DFT results

At the HISS level, V_Ga decorated with H near the a-SiO₂/a-InGaZnO₄ interface (d_int = 2.6 Å (in a-InGaZnO₄, from interface #1)) (remark: one site in one model; includes a wider rearrangement of the stack; not checked against measurements) shows a detachment energy of hydrogen as a free atom, with the charge state staying at +1 of 5.34 eV, a detachment energy of hydrogen as a free atom, with the charge state staying at -1 of 4.44 eV, a detachment energy of hydrogen as a free atom, with the charge state staying at -2 of 5.10 eV, a binding energy of H relative to a free H atom (positive if bound), Fermi level at midgap of amorphous InGaZnO₄ of 4.71 eV and an Eb(H) at EF = EC of a-InGaZnO₄ (vs. free H atom, Eb > 0 means bound) of 3.40 eV.